B2 AlNi (Pm-3m)
functional: PET-MAD-S 1.6 (machine-learned potential)
remark: without LO-TO splitting
highest zone-center phonon frequency: 303 cm⁻¹

Li4ZrTiSi2O10 (P4mm), +2.4% biaxial strain in the (001) plane, other dimensions held
functional: LAK
mean electron effective mass: 2.82 electron masses

MoMnN<sub>2</sub> (P-6m2), in the unit cell of WMoN<sub>2</sub>
functional: MS2
density of states within about 0.2 eV of the Fermi level: 0.401 states/eV per atom
mean Fermi velocity: 1.640 10⁵ m/s
spin polarisation near the Fermi level: 9.99 %
largest spin moment on one atom: 4.249 μB

Nb2TiVO8 (Pmmm), +3% biaxial strain in the (001) plane
functional: MACE-MPA-0 (machine-learned potential)
volume: 12.1 Å³ per atom